First-principles data

[SevenNet-0 (machine-learned potential)] MgBa2S2Br2 (I4/mmm), (001) in-plane biaxial strain of +3.6%, no out-of-plane cell relaxation: strain energy = 19.63 meV atom⁻¹, direction-averaged in-plane stress σip (positive for tension) = 2.640 GPa
[OFR2] SrPbMo2O8 (strontium lead molybdenum oxide) (I-4), uniaxial strain ε = -0.8% along [001]: strain energy = 0.258 meV atom⁻¹, uniaxial stress (+ tensile, − compressive) = -0.600 GPa
[CHGNet 0.3.0 (machine-learned potential)] Hf5N4 (hafnium nitride) (I4/m), biaxially strained by -3.6% in the (110) plane: strain energy = 35.12 meV atom⁻¹, direction-averaged in-plane stress σip (positive for tension) = -12.67 GPa
[PET-OMAD-S (machine-learned potential)] zinc-blende CdSe (F-43m), biaxially strained by +1.6% in the (110) plane: strain energy = 3.480 meV atom⁻¹, direction-averaged in-plane stress σip (positive for tension) = 1.230 GPa
[r²SCAN+SOC] Hf2Ge (hafnium germanide) (I4/mcm), biaxially strained by +1.6% in the (110) plane: strain energy = 8.536 meV atom⁻¹, direction-averaged in-plane stress σip (positive for tension) = 4.338 GPa
[DFT-PBEsol] SnSi4 (tin silicide) (I-4m2), (001) in-plane biaxial strain of +2%, no out-of-plane cell relaxation: strain energy = 9.838 meV atom⁻¹, direction-averaged in-plane stress σip (positive for tension) = 3.353 GPa
[PET-MAD-S 1.6 (machine-learned potential)] CuNb13O33 (copper niobium oxide) (C2/m), biaxially strained by +1.5% in the (100) plane: strain energy = 5.052 meV atom⁻¹, direction-averaged in-plane stress σip (positive for tension) = 3.764 GPa
[DFT (r2SCAN)] Mn2Fe3Co2 intermetallic (Cm), +3.6% [010]/[001] shear strain (remark: doubtful): strain energy = 4.065 meV atom⁻¹, stress in shear = 2.934 GPa
[PET-OMAD-S (machine-learned potential)] HgCdSSe (Ima2), biaxially strained by +3% in the (001) plane: strain energy = 5.445 meV atom⁻¹, direction-averaged in-plane stress σip (positive for tension) = 1.105 GPa
[PET-OMat-S (machine-learned potential)] Fe2Pt2PdNi2 (C2/m), +1% uniaxial strain along [001], other dimensions held: strain energy = 1.180 meV atom⁻¹, uniaxial stress (+ tensile, − compressive) = 2.743 GPa
[SevenNet-0 (machine-learned potential)] cubic CaSiO3 perovskite (Pm-3m), -2.25% biaxial strain in the (001) plane: strain energy = 9.525 meV atom⁻¹, direction-averaged in-plane stress σip (positive for tension) = -7.344 GPa
[DFT-PBEsol] BaMgF4 (barium magnesium fluoride) (Cmcm), uniaxial strain ε = +2% along [010]: strain energy = 0.773 meV atom⁻¹, uniaxial stress (+ tensile, − compressive) = 1.188 GPa